| Crystal | Symmetry | System | Theory | Remark | Result |
|---|---|---|---|---|---|
| bixbyite La2O3 | - | silver incorporated on the lanthanum sublattice (Ag(La)), 24d site, 6-fold O coordination, mean distance 2.45 Å | DFT-HSE06 | this charge state isn't settled | shortest Ag–O bond length, q = +3 2.02 Å; displacement of Ag from the lattice site in charge state +3 0.92 Å; shortest Ag–O bond length, q = 0 2.03 Å; displacement of Ag from the lattice site in charge state 0 0.93 Å; shortest Ag–O bond length, q = -1 2.16 Å; displacement of Ag from the lattice site in charge state -1 0.64 Å |
| wurtzite BeO | P63mc | interstitial Ag | DFT-r2SCAN | - | shortest Ag–O bond length, q = +3 1.86 Å; shortest Ag–O bond length, q = +2 1.91 Å; shortest Ag–O bond length, q = +1 2.00 Å |
| C-type Sc2O3 | - | silver in an interstitial position (Ag(i)) | DD-RSH-CAM | - | shortest Ag–O bond length, q = +3 2.13 Å; shortest Ag–O bond length, q = +2 2.12 Å; shortest Ag–O bond length, q = +1 2.31 Å |